Pt(111) [Fm-3m] deposited on SrBi2O4(100) [C2/m] by r2SCAN+rVV10 => minimum distance across the interface d_min 2.11 angstrom, interfacial dipole energy 2.27 eV
Pmmn Ag3Sn(001) on Pmc21 ScAlN2(100) [wurtzite (11-20)] by r2SCAN+rVV10 => minimum distance across the interface d_min 2.22 angstrom, interfacial dipole energy 2.11 eV
PtSn(10-10) [P6_3/mmc] deposited on LaScO3(100) [Pnma] by r2SCAN+rVV10 => minimum distance across the interface d_min 2.13 angstrom, interfacial dipole energy 1.51 eV
Ba2PdF6(100) [Cmce] deposited on SiC(100) [F-43m] by r2SCAN+rVV10 => minimum distance across the interface d_min 1.79 angstrom, interfacial dipole energy -1.94 eV
Ag(110) [Fm-3m] deposited on Ag2O3(010) [Fdd2] by r2SCAN+rVV10 => minimum distance across the interface d_min 2.05 angstrom, interfacial dipole energy -2.15 eV
Fm-3m Al(100) on I4/mmm Sr2ZnN2(001), fit 2 by r2SCAN+rVV10 => minimum distance across the interface d_min 1.90 angstrom, interfacial dipole energy 3.45 eV
V(100) [Im-3m] deposited on MgMoN2(10-10) [P6_3/mmc], lattice match 4 by r2SCAN+rVV10 => minimum distance across the interface d_min 2.03 angstrom, interfacial dipole energy 0.391 eV
Fm-3m ThGe(100) on I41/amd ZrSiO4(110) by r2SCAN+rVV10 => minimum distance across the interface d_min 2.31 angstrom, interfacial dipole energy -0.306 eV
SrPd2(100) [Fd-3m] deposited on InGa3N4(010) [Cm] [wurtzite (11-20)] by r2SCAN+rVV10 => minimum distance across the interface d_min 2.11 angstrom, interfacial dipole energy -0.839 eV
CoAl(110) [Pm-3m] deposited on AgCoO2(10-10) [P6_3/mmc] by r2SCAN+rVV10 => minimum distance across the interface d_min 1.82 angstrom, interfacial dipole energy -0.0735 eV
K3As(0001) [P6_3/mmc] deposited on Si(111) [Fd-3m] by r2SCAN+rVV10 => minimum distance across the interface d_min 2.40 angstrom
Ag(100) [Fm-3m] deposited on PbO(100) [Pbcm] by r2SCAN+rVV10 => minimum distance across the interface d_min 2.92 angstrom, interfacial dipole energy 0.924 eV